## ceria (CeO₂) (Fm3̄m), Auᵢ center
hybrid DFT (HSE06) results
remark: a lower state may be missing; spin-orbit coupling matters here, and is left out; less sure for a partly filled d or f shell; r2SCAN misplaces the host's 4f levels; the host's gap may be too narrow; this method missed its lab check
transition level (3+/1+) above E_v: 1.89 eV
transition level (3+/1+) below E_c: 1.74 eV
donor level (1+/0) above E_v: 2.97 eV
donor level (1+/0) below E_c: 0.65 eV

## amorphous InGaZnO_x (In/Ga/Zn molar ratio 2/1/1), O atom (bonded to 3 In; 3.89 Å from the defect) at an O vacancy with one H 3.1 Å away (charge -1; as H on metal; the missing O was bonded to 1 Ga and 2 Zn; the metals nearest to the vacant site are Zn at 1.6 Å, Ga at 1.6 Å, Zn at 2.2 Å, Zn at 2.6 Å and In at 3.3 Å)
HSE06 on r²SCAN geometries results
remark: such values missed their lab check; a learned potential made the glass; the structure isn't a minimum in HSE06; it may ionize in a larger cell; metals trap two of the electrons, and in HSE06 such forms are almost never as stable as charge +1
¹⁷O quadrupolar coupling constant C_Q: 5.70 MHz

## wurtzite Al₀.₇₅Y₀.₂₅N(0001) film sandwiched between two W(110) electrodes under short-circuit boundary conditions, 8 cation layers, ordered zigzag-chain alloy, bcc W electrodes lattice-matched to the film, monodomain
r²SCAN+rVV10 results
remark: the same calculation in HSE06 missed its lab check; the electrode is strained by up to 5.4%; an interface reacted
Φ_n (P pointing away from the interface): 0.78 eV
Φ_n (P pointing toward the interface): 1.62 eV
hole barrier Φ_h at the interface with negative bound polarization charge: 2.52 eV
hole barrier Φ_h at the interface with positive bound polarization charge: 1.67 eV

## the reactant complex of the gas-phase ligand exchange Al(CH3CH(CH3)O)(CH3)2 + In(CH3)3 → Al(CH3)3 + In(CH3CH(CH3)O)(CH3)2, singlet
ωB97X-D3(BJ) results
Al–O separation for the bond that undergoes scission in the reaction: 1.73 Å
Mayer bond order for the aluminum–oxygen bond that undergoes cleavage in the reaction: 1.07
In–C separation for the bond that undergoes scission in the reaction: 2.39 Å
Mayer bond order for the indium–carbon bond that undergoes cleavage in the reaction: 0.42
distance between the Al and C atoms that become bonded in the reaction: 2.11 Å
Al-C Mayer bond order (bond formed by the reaction): 0.69

## ruthenium monosilicide (Pm3̄m), Sn solute, chemical-potential range limited by precipitation of the pure elements or by vacancies forming spontaneously, without other compounds as competing phases
optB86b-vdW on r²SCAN geometries results
remark: not checked against measurements
activation energy for interstitial diffusion at equilibrium under Ru-rich conditions, referenced to the most stable site: 9.08 eV
activation energy for interstitial diffusion at equilibrium under Si-rich conditions, referenced to the most stable site: 8.48 eV

## elementary step SiH₄* → SiH₃* + H* on tetragonal MoSi₂(112) (Si termination) with (CH₃)₃CN pre-adsorbed at 2.4 per nm², periodic surface cell of 1.65 square nanometres
rev-vdW-DF2 results
remark: this method missed its lab check on clean surfaces' barriers
activation energy from the adsorbed reactant: 1.01 eV
reverse E_a relative to isolated adsorbed products: 1.81 eV
energy of the activated complex relative to the reactant in the gas phase: 0.75 eV

## SiH₂I₂ on the bare platinum (111) surface, coverage 0.94 per nm², reacted: split into SiH (on Pt), H (on Pt) and 2 × I (on Pt), 1 Si-H and 2 I-Si bonds opened
vdW-DF2 results
shortest Si-Pt bond length between adsorbate and surface: 2.32 Å

## GeSi3 (P-4m2), F on Ge's site, an ordered alloy
DD-RSH-CAM results
remark: a charge may not be stable; this method missed its lab check
lower end of the stable charge-state range: -1 e

## reactant complex of the gas-phase abstraction Al(CH3CH(CH3)O)(CH3)2 + NH2 → Al(CH3C(CH3)O)(CH3)2 + NH3, doublet spin state
r²SCAN-D4//ωB97X-D3(BJ) results
remark: not checked against measurements
enthalpy change from the free reactants at 298 K: -131.8 kJ mol⁻¹

## amorphous oxide of Ga and Zn in the atomic ratio 2:1, Ga atom (bonded to 4 O; 3.81 Å from the defect) at an O vacancy (charge +2; the missing O was bonded to 2 Ga and 1 Zn; nearest metals Ga at 2.0 Å, Ga at 2.4 Å, Zn at 2.9 Å, Ga at 3.0 Å and Zn at 3.7 Å)
DFT (r2SCAN) results
remark: not checked against measurements; a learned potential made the glass; includes a lasting rearrangement of the glass; without the cell's charged background, about 0.2 eV higher per unit of positive charge; with the core hole its sign may differ
Ga 1s binding energy shift in the initial-state approximation, relative to the Ga mean in the pristine film: 0.16 eV
Ga 1s BE shift (initial state only, same atom, defective minus pristine): 0.03 eV

## ZnSnO₃ with an amorphous structure, reaction Sn-O + NH3 → Sn-NH2 + H-O of one molecule with one Sn-O bond, minimum encountered when sampling such bonds
r²SCAN+rVV10 results
remark: this method missed its lab check on reaction energies; a learned potential made the glass; the search is unsure in glasses with a metal; may be too high, as the bonds picked for it gave no value; the attacked bond doesn't fully break; includes a lasting rearrangement of the glass
Δ_rE relative to the infinitely separated molecule and glass, negative if exoergic: 0.34 eV

## hydrogenated amorphous silicon, with 10% H (modelled as H12Si108), reaction Si-H + HBr → Si-Br + H2 of one molecule with one Si-H bond, at one 1.5 Å bond picked as typical, with the attacked Si bonded to H at 1.50, Si at 2.38, Si at 2.39 and Si at 2.41 Å, and the leaving H to 1 Si
PBE0-D3(BJ) on r²SCAN+rVV10 geometries results
remark: barely checked against measurements; a learned potential made the glass; probably about 0.2 eV too low, to judge by coupled cluster on molecules
energy barrier relative to the most stable pre-reaction complex at the bond: 0.18 eV

## OH-terminated α-cristobalite SiO₂(101) with 4.9 single Si-OH groups per nm², band of the Hf-O stretch of OH bonded to Hf (mixed with the Hf-O stretch of O bonded to Hf and Ti; Hf-O stretch of OH bonded to Hf and Ti; one mode per cell) at the reacting site after the step Hf-O-H* + TiCl4 → Hf-O-TiCl3* + HCl (earlier: HfCl4 binds at O-H and loses Cl as HCl, then H2O replaces the grafted group's Cl with OH, releasing HCl (three times)), slab model with a cell area of 1.6 nm²
DFT-PBEsol results
remark: not checked against measurements; the product may have lower forms; less sure, as it couples to atoms that were held; rough, from few k-points
infrared band strength per cell, summed over the two in-plane axes: 230 km/mol

## clean c-TaN(100) with a distorted structure, Co atom (bonded to 5 C; one of 2 alike) of intact adsorbed dicobalt hexacarbonyl tert-butylacetylene, surface concentration Γ = 0.65 nm⁻²
RPBE ΔSCF on r²SCAN+rVV10 geometries results
remark: its lab check passed, but had no case like this; the thin slab distorts; the surface is metastable, as it has a lower form; a lower magnetic state wasn't used; partly dissociated, with a bond stretched by over 18%; the slab is probably too thin, so it may be 0.4 eV off; its calibration, in a metal, may not carry over; less sure for a transition metal in a compound
Co 2p3/2 BE (vs. E_F, one-point calibration to experiment): 779.93 eV

## divanadium nitride (P3̄1m), Fᵢ center, F absorbed from F₂ gas into its preferred site, coordinated to 6 V and 8 N
PBEsol on rescaled r²SCAN geometries results
remark: not checked against measurements
E_sol (no ZPE): -0.07 eV
zero-point-corrected dissolution energy (zero-point term from r²SCAN): -0.05 eV

## MoF₆ adsorbed on the Si-terminated Mo₃Si(110) surface precovered with 8.9 Si atoms/nm², periodic surface cell of 1.35 square nanometres
rev-vdW-DF2 results
q_Bader(ads): -1.57 e
Δφ on adsorption: 0.65 eV
highest unscaled harmonic adsorbate frequency ω_max: 688 cm-1